First-principles data

clean Ru(0001), surface Ru atom (bonded to 9 Ru, and to N of the adsorbate; 0.1 Å above the adsorbate-free surface's top heavy atom; one of 2 alike) beside the adsorbed product of the step Hf(NMe2)4 → Hf(NMe2)3* + NMe2*, coverage 0.99 per nm² by r2SCAN ΔSCF on r2SCAN+rVV10 geometries (remark: its lab check passed, but had no case like this; the product may have lower forms) => EB(Ru 3d5/2) (EF = 0, calibrated to one experimental line) 279.76 eV, ruthenium 3d5/2 core-electron binding energy shift (ΔCEBE) from the same level in the substrate -0.24 eV, Ru 3d5/2 initial-state shift vs. the substrate line -0.18 eV, final-state contribution to the Ru 3d5/2 core-level shift relative to the substrate peak -0.06 eV